| compound | space group | method | mixing energy relative to RhBiSe and RhBiS in the P213 structure [meV per atom] |
|---|---|---|---|
| Rh2Bi2SeS | P2_1, No. 4 | r²SCAN+SOC | 8.437 |